First-principles data

formula  space group  case  theory  bulk elastic modulus [GPa]  observed
HfC  P6$_3$/mmc  started as NiAs type  PET-MAD-S 1.6 (machine-learned potential)  197  HfC (Fm-3m): bulk modulus = 241 GPa (298 K)
CuNi$_2$Co  Cmmm  -  MACE-MPA-0 (machine-learned potential)  192  -
GeTeO4  Cmmm  -  MACE-MPA-0 (machine-learned potential)  164  -
Al$_2$S$_3$  R$\bar{3}$c  -  PET-OMat-S (machine-learned potential)  96  -